Task: estimate the DFT-PBEsol result for a neutral Ge-site vacancy (VGe) (site 1 of 2) in monoclinic GeSi$_{2}$N$_{4}$ (space group Pm) (28-atom supercell).
Answer: computed widest gap near the Fermi level 2.819 eV and computed gap between filled and empty levels 0.000 eV